crystal, space group, case, theory, remark, highest zone-center phonon [cm⁻¹]
rhombohedral InGa2BN4, R3m, -, GGA-PBEsol, without LO-TO splitting, 1122
rhombohedral LaNi2Mg, R-3m, -, GGA-PBEsol, without LO-TO splitting, 327
CdHg2S2Se, R3m, -, PET-OMAD-S (machine-learned potential), without LO-TO splitting, 279
rhombohedral ordered CdS0.2Te0.8, R3m, -, r²SCAN, without LO-TO splitting, 267
SiF4, I-43m, at 4 GPa, PET-OMat-S+D3(BJ) (machine-learned potential), without LO-TO splitting, 946
tetragonal AgAlSnS4, I-4, lattice parameters set to AgAlSnSe4 values, GGA-PBEsol, without LO-TO splitting, 400
Zn3PBrI2, Pm, -, r²SCAN, without LO-TO splitting, 389
orthorhombic RbNaAuBi, Ama2, -, GGA-PBEsol, without LO-TO splitting, 154